Computed values

Task: estimate the PET-MAD-S 1.6 (machine-learned potential) result for AgGa3P2Se2 [P-4m2, No. 115].
Answer: stiffness matrix element C44 27.82 GPa, maximum zone-centre vibrational frequency of the computational cell 366.5 1/cm, isotropic Poisson ratio (VRH) 0.309, longitudinal wave speed cL in a polycrystal 4.525 km/s, polycrystalline shear wave velocity 2.377 km/s and θD^el 280.6 K

Task: estimate the PBEsol result for Ag4Si2TeSSe4 [Pmc21] (2 + 2 superlattice).
Answer: median optical transition energy 3.819 eV